Simulation summary

A surface Hf atom (bonded to 3 O and 4 F, and to F of the adsorbate; 2.1 Å below the adsorbate-free surface's top heavy atom) beside intact adsorbed XeF2 on HfO2(-111) (monoclinic, fluorinated, F coverage 18.3 nm⁻²) (adsorbate coverage of 0.76 per nm²) was studied in r2SCAN ΔSCF on r2SCAN+rVV10 geometries (remark: its lab check passed, but had no case like this; the surface is metastable, as it has a lower form; a bond of the surface opens; less sure for a transition metal in a compound), where its core-level Hf 4f7/2 binding-energy shift (relative to the substrate's own line) equals 1.05 eV, its initial-state part of the Hf 4f7/2 shift (relative to the substrate's own line) equals 0.79 eV and its final-state (screening) part of the Hf 4f7/2 shift (relative to the substrate's own line) equals 0.26 eV.